Simulation summary

crystal, symmetry, system, method, remark, result
Ca2CoPt3Si4, "P-4m2, #115", "Co_{Pt}⁰ (5-fold site), 30-atom cell, from the pure elements", SOGGA, doubtful: it includes the strain energy of another functional's geometry, formation energy 1.12 eV
ZrPtSi2, "Cmcm, #63", -, DFT-HSE06, doubtful: it includes the strain energy of another functional's geometry, formation energy -0.95 eV per atom
Sc2AgGa2, "C2/m, #12", "Ti_{Sc} (next to 4 Ag and 6 Ga), 1 in 12", DFT-PBEsol, -, density of states within about 0.4 eV of the Fermi level 0.684 states/eV per atom
NbPt2Al5, "Fmmm, #69", -, DFT-PBEsol, -, volume 15.2 Å³ per atom
Hf2Nb2CN3, "P2/m, #10", -, DFT-PBEsol, -, density of states within about 0.4 eV of the Fermi level 0.366 states/eV per atom
AcAuAsH, P3m1, "Mg substituting for Au, 1 in 8", r2SCAN+rVV10, -, substitution energy -0.24 eV
Cs2SrSn2S4, "C2/m, #12", "(100) face, 7.9 Å film", DFT-PBEsol, -, ionization potential 4.69 eV
MgSc2CSb, "P2/m, #10", "Si_{C}, 1 in 6", DFT-r2SCAN, -, lattice constant a 4.402 Å; lattice constant b 4.651 Å; lattice constant c 4.641 Å; mean distance from the doped site to its 6 nearest neighbours 2.457 Å; change in volume per atom 5.076 %
InGaAl4P6, P1, -, evGW@r2SCAN, -, calculated band gap 2.51 eV
Fr3K2AgSbP, "R3m, #160", -, DFT-r2SCAN, -, bulk modulus 17 GPa
Fe6SnSi, "P4/mmm, #123", "Mn_{Fe} (8-fold site), 1 in 24", SevenNet-0 (machine-learned potential), doubtful: it relaxed to a cell whose proportions differ from the given one's by over 8%, substitution energy -0.07 eV
NbWS2Se2, "Cm, #8", "v_{S}⁰ (site 4 of 4), 24-atom cell", GFN1-xTB (tight binding), -, density of states within about 0.4 eV of the Fermi level 0.511 states/eV per atom